LuAu$_2$In [Fm$\bar{3}$m], Mg substitutional on In, sublattice concentration 1/8 / PET-OMat-S (machine-learned potential) / substitution energy: -0.72 eV
ordered Hf$_{0.5}$Zr$_{0.5}$GeO$_4$ [I$\bar{4}$m2], Al substitutional on Ge (site 1 of 2), sublattice concentration 1/6 / LAK (remark: doubtful: it includes the strain energy of another functional's geometry) / substitution energy: -1.03 eV
InGa3N4 [P3m1], Sn substituting for Ga (site 3 of 3), 1 in 12 / DFT (PBE) (remark: doubtful: it includes the strain energy of another functional's geometry) / substitution energy: 1.70 eV
Cd$_6$SSe$_5$ [P3m1], As substitutional on Se (site 3 of 5), sublattice concentration 1/15 / WC (remark: doubtful: it includes the strain energy of another functional's geometry) / substitution energy: 1.99 eV
TiCrN$_2$ [P4/mmm], Ni substitutional on Cr, sublattice concentration 1/8 / DFT (PBEsol) / substitution energy: 1.83 eV
CSi$_3$ [Pm], Al substitutional on Si (site 9 of 9), sublattice concentration 1/18 / DFT (PBEsol) / substitution energy: -0.56 eV
InGaP2 [Pm], Ge substituting for P (site 4 of 6), 1 in 12 / PET-OMat-S (machine-learned potential) / substitution energy: 1.40 eV
ordered Sn$_{0.5}$Ge$_{0.5}$S$_2$ [P3m1], Ga substitutional on Sn, sublattice concentration 1/4 / PBE+D3(BJ) / substitution energy: 0.58 eV